harmonic transition-state theory on r2SCAN+rVV10//rev-vdW-DF2 gives the reaction MoHCp(CO)3* → MoCp(CO)3* + H* on Mo(110) precovered with 1.7 (Cp) per nm² (1.75 nm² cell) (remark: the same calculation in rev-vdW-DF2 missed its lab check on clean surfaces' barriers; may be too fast, as any rise to the separated fragments isn't counted) a log₁₀ of the reaction probability per gas-surface collision at 300 °C, without blocking by the layer of 0.0.

harmonic transition-state theory on optB88-vdW//rev-vdW-DF2 gives the reaction HI* → H* + I* on Ir(111) precovered with 1.9 (MeCp) per nm² (1.61 nm² cell) (remark: the same calculation in rev-vdW-DF2 missed its lab check on clean surfaces' barriers; any barrier to entering the layer is left out; the saddle is mainly another motion than the bond's breaking) a log₁₀ of the reaction probability per gas-surface collision at 300 °C, without blocking by the layer of -0.1.